compound, space group, case, method, remark, result
cadmium orthostannate, -, "(010) slab, thickness ~10 Å, Zn replacing the outermost Cd atoms", hybrid DFT (HSE06), -, ionisation energy 7.84 eV
TaWN₂, "P3m1, #156", "neutral tungsten-on-tantalum antisite defect, 36-atom supercell at -1.2% equibiaxial strain parallel to (0001), pure elements as reservoirs", revTPSS, doubtful: it includes the strain energy of another functional's geometry, defect formation energy 1.87 eV
HgGeSe₂(100) surface, "Pmn2₁, #31", 3.9 Å thick layer, hybrid DFT (HSE06), -, "calculated direct gap Eg,dir 0.996 eV"
Ti₂CoCu(010) surface, "P2₁/m, #11", 6.0 Å thick layer, DFT (r2SCAN), -, DOS near EF (about ±0.2 eV) 0.759 states/eV per atom